Simulation summary

Calculations on the (10-11) surface of Ni3RhSe8 [R-3] (slab: large) with the study of adsorption in BEEF-vdW (on RPBE's structures) yield a BEEF-vdW error estimate for E_ads(S) of 0.12 eV.